Computed values

When a (0 0 1) slab of beta-ClCs (13.8 Å thin film) is calculated with PBE (remark: doubtful: it includes the strain energy of another functional's geometry), the surface energy γ is 0.08 J/m².

When a (0 0 1) slab of HfGa2-type Al₂Ti (12.1 Å thin film) is calculated with PBE (remark: doubtful: it includes the strain energy of another functional's geometry), the surface energy γ is 1.59 J/m².

When the (10-10) surface of wurtzite ZnSe (space group P63mc) (14.0 Å film) is calculated with PBE, the surface energy γ is 0.28 J/m². Measurements on ZnSe (F-43m) find a surface energy of 0.6 J/m² ((110) face, fracture energy, fracture experiments).

When a (112̄0) slab of AlAsGa₂Sb₂ (space group P3m1) (6.4 Å thin film) is calculated with SCAN (remark: doubtful: it includes the strain energy of another functional's geometry), the surface energy γ is 0.63 J/m².

We ran PET-MAD-S 1.6 (machine-learned potential) on the (100) surface of LaRhO3 (space group Pnma) (5.7 Å film) and found that its surface energy γ is 1.43 J/m².

When the (11-20) surface of AuCd (space group R-3m) (10.5 Å film) is calculated with PET-OMat-S (machine-learned potential), the surface energy γ is 0.55 J/m².

We ran PBEsol on the (101) surface of PtPb4 (space group P4/nbm) (6.7 Å film) and found that its surface energy γ is 0.48 J/m².

When a (112̄0) slab of ordered AlP₀.₅As₀.₅ (space group R3m) (17.7 Å thin film) is calculated with MACE-MPA-0 (machine-learned potential), the surface energy γ is 0.71 J/m².

When a (101̄0) slab of intermetallic LaPtIn (space group P6̄2m) (13.2 Å thin film) is calculated with PBEsol, the surface energy γ is 1.23 J/m².

We ran PET-MAD-S 1.6 (machine-learned potential) on a (112̄0) slab of ordered In₀.₅Ga₀.₅P₀.₅As₀.₅ (space group R3m) (6.2 Å thin film) and found that its surface energy γ is 0.73 J/m².

When a (1 1 0) slab of L10 AuPd (8.0 Å thin film) is calculated with PET-MAD-S 1.6 (machine-learned potential), the surface energy γ is 1.36 J/m².

When a (0001) slab of corundum-type O₃Ti₂ (space group R3̄c) (7.0 Å thin film) is calculated with revPBE (remark: doubtful: it includes the strain energy of another functional's geometry), the surface energy γ is 1.49 J/m².

When a (1 1 0) slab of GeSiW (space group I4mm) (6.9 Å thin film) is calculated with PET-OMat-S (machine-learned potential), the surface energy γ is 1.74 J/m².

We ran PBEsol on a (1 0 0) slab of ordered Ge₀.₅Si₀.₅O₂ (space group Pmn2₁) (6.9 Å thin film) (remark: doubtful: it includes the strain energy of another functional's geometry) and found that its surface energy γ is 2.41 J/m².

When a (0 0 1) slab of rock salt CHf (space group Fm3̄m) (11.4 Å thin film) is calculated with LDA, the surface energy γ is 2.12 J/m². When CHf (phase not stated) is measured, the mean surface energy is 2.13 J/m² (1723 K, multiphase equilibrium).

When a (1 1 0) slab of niobium carbide NbC (space group F4̄3m) (6.8 Å thin film) is calculated with SevenNet-0 (machine-learned potential), the surface energy γ is 1.87 J/m². In experiments on NbC (Fm-3m), the mean surface energy is 2.35 J/m².

When a (112̄0) slab of intermetallic Cu₄Al₃ (space group R3̄m) (5.4 Å thin film) is calculated with r2SCAN (remark: doubtful: it includes the strain energy of another functional's geometry), the surface energy γ is 1.30 J/m².

When a (0 0 1) slab of rock salt FRb (space group Fm3̄m) (14.0 Å thin film) is calculated with PBEsol, the surface energy γ is 0.16 J/m².

We ran PBE on a (0 1 0) slab of ordered Ta₀.₅Nb₀.₅P (space group Imm2) (10.0 Å thin film) and found that its surface energy γ is 2.69 J/m².

We ran PBE on a (1 0 0) slab of hafnium zirconium nitride HfZrN (space group Pmn2₁) (8.2 Å thin film) and found that its surface energy γ is 2.25 J/m².

We ran PET-OMat-S (machine-learned potential) on a (101̄0) slab of intermetallic EuIn₂Bi₂ (space group P3̄m1) (9.2 Å thin film) and found that its surface energy γ is 0.43 J/m².

When a (101̄0) slab of L11 CuPt (space group R3̄m) (3.9 Å thin film) is calculated with PBE, the surface energy γ is 1.73 J/m².

When the (0001) surface of Pt2Al3 (space group P-3m1) (5.2 Å film) is calculated with PET-OMat-S (machine-learned potential), the surface energy γ is 1.28 J/m².

When a (0 1 0) slab of ordered W₀.₇₅Mo₀.₂₅Si₂ (space group Cmmm) (7.9 Å thin film) is calculated with PET-OMAD-S (machine-learned potential), the surface energy γ is 2.47 J/m².

When a (0 1 0) slab of GeIrPtSi (space group Pmn2₁) (11.0 Å thin film) is calculated with optB86b-vdW (remark: doubtful: it includes the strain energy of another functional's geometry), the surface energy γ is 2.17 J/m².

When a (0 1 0) slab of cadmium mercury zinc telluride CdHgZnTe₃ (space group Imm2) (4.6 Å thin film) is calculated with PBE, the surface energy γ is 0.13 J/m².

When a (1 1 0) slab of chalcopyrite AlCuTe₂ (8.6 Å thin film) is calculated with PET-OMAD-S (machine-learned potential), the surface energy γ is 0.37 J/m².

We ran MACE-MPA-0 (machine-learned potential) on a (0 1 0) slab of ordered Mg₀.₅Zn₀.₅O (space group Pmmn) (6.4 Å thin film) and found that its surface energy γ is 0.75 J/m².

We ran r2SCAN on the (110) surface of SrCaOsH6 (space group F-43m) (5.2 Å film) and found that its surface energy γ is 0.74 J/m².

We ran MEAM (force field) on a (0 0 1) slab of MoPt2-type Pt₂V (16.8 Å thin film) and found that its surface energy γ is 2.91 J/m².

We ran MACE-MPA-0 (machine-learned potential) on a (1 1 0) slab of intermetallic MnFeNi₂ (space group Pmmm) (6.0 Å thin film) (remark: not the ground state) and found that its surface energy γ is 1.94 J/m².

We ran Buckingham (force field) on a (0 1 0) slab of titanium oxide TiO₂ (space group Pnma) (7.4 Å thin film) and found that its surface energy γ is 0.89 J/m². Measurements on TiO2 (rutile, P42/mnm) find a mean surface energy of 2.2 J/m² (surface enthalpy).